Q: What does PBEsol ΔSCF on r2SCAN+rVV10 geometries give for a C atom (in C2H10HfN3; bonded to 3 H and N; one of 2 alike) of the adsorbed product of the step N-Hf(NH2)(NMe2)2* + NH3 → N-Hf(NH2)2(NMe2)* + HNMe2 (earlier: Hf(NMe2)4 binds at N-H and loses NMe2 as HNMe2, then NH3 replaces the grafted group's NMe2 with NH2, releasing HNMe2) on β-Si3N4 (0001) facet functionalized with NH2 at 6.0/nm² and NH at 6.0/nm² (coverage = 0.67/nm2) (remark: its lab check passed, but had no case like this; the product may have lower forms)?
A: The C 1s binding energy (referenced to the vacuum level of the adsorbate-free surface, calibrated to one measured line) is 289.12 eV.